DFT results

amorphous GaZnO_x (Ga/Zn = 1/1), O vacancy (charge 0)
functional: r²SCAN
remark: not checked against measurements; a learned potential made the glass; with the core hole its sign may differ; some sites include a lasting rearrangement of the glass
average over 32 defect sites of the mean initial-state O 1s core-level binding-energy shift of O atoms within 4 Å of the defect, relative to the same atoms without the defect: -0.03 eV
initial-state chemical shift of the O 1s binding energy (average for neighbouring O atoms up to 4 Å from the defect, relative to their own defect-free values, lower end of the range over 32 sites): -0.19 eV
ΔBE(O 1s) (initial state, with defect minus without for the same atoms, mean over O at r ≤ 4 Å from the defect, max over 32 sites): 0.12 eV
O 1s initial-state core-level shift, 1σ across 32 sites, per-site mean over O within 4 Å of the defect, relative to the same atoms without the defect: 0.08 eV